Simulation summary

corundum (aluminum oxide), defect pair of substitutional Si on the Al site and interstitial O, charge -1 | DFT-r2SCAN | atoms-in-molecules (AIM) charge of one aluminum atom 2.3 Å from the defect's center: 2.52 e | atoms-in-molecules (AIM) charge of one aluminum atom 2.7 Å from the defect's center: 2.50 e | atoms-in-molecules (AIM) charge of one oxygen atom 2.7 Å from the defect's center: -1.66 e | atoms-in-molecules (AIM) charge of one oxygen atom 3.6 Å from the defect's center: -1.67 e | atoms-in-molecules (AIM) charge of one oxygen atom 3.7 Å from the defect's center: -1.66 e | atoms-in-molecules (AIM) charge of one oxygen atom 3.9 Å from the defect's center: -1.66 e